{"compound": "C24H12B2N4S4", "space_group": "P-1", "method": "r2SCAN+rVV10 shifted to the HSE06 gap", "optical constant n at 589 nm": 2.47}
{"compound": "Li3ScTi2S6", "space_group": "P-1", "method": "r2SCAN shifted to the HSE06 gap", "optical constant n at 589 nm": 1.53}
{"compound": "Sr2Ag(BO3)2", "space_group": "C2/m", "method": "r2SCAN shifted to the HSE06 gap", "optical constant n at 589 nm": 4.87}
{"compound": "CsTlRhF6", "space_group": "P312", "method": "r2SCAN shifted to the HSE06 gap", "optical constant n at 589 nm": 0.86}